r2SCAN+rVV10 gives the etch step (*Ge)2(*GeCl)SiCl + Cl2(g) → (*Ge)(*GeCl)SiCl2 + *GeCl (Cl2 breaking the Si-Ge back bond) on Cl-terminated Si0.5Ge0.5(100)-(2×1) with one Cl per dimer atom (cleavage of the 2.39 Å bond of the Si initially coordinated by Cl at 2.04 Å and Ge at 2.38, 2.39 and 2.46 Å, cell area 1.22 nm²) (remark: one random arrangement of the alloy) a length of the newly formed Si–Cl bond in the product of 2.05 Å and a length of the newly formed Ge–Cl bond in the product of 2.25 Å.
r2SCAN+rVV10 gives the etch step (*Si)3SiBr + Cl(g) → Si-Cl-Si, with the radical bridging the two atoms whose bond has parted (Cl• breaking the Si-Si back bond) on Si(111), with one Br on each top Si atom (1.15 nm² cell) (remark: its electronic state is in doubt) a length of the newly formed Si-Cl bond in the product of 2.11 Å.